α-As₂Se₃, Sn-on-As substitution (Sn_As), on the 4e site with 3 Se neighbours at a mean 2.42 Å by DFT-HSE06 => shortest Sn–Se bond length, q = +1 2.53 Å, distance of the Sn atom from the lattice site, charge +1 0.43 Å, shortest Sn–Se bond length, q = 0 2.60 Å, distance of the Sn atom from the lattice site, charge 0 0.11 Å, shortest Sn–Se bond length, q = -1 2.68 Å, distance of the Sn atom from the lattice site, charge -1 0.34 Å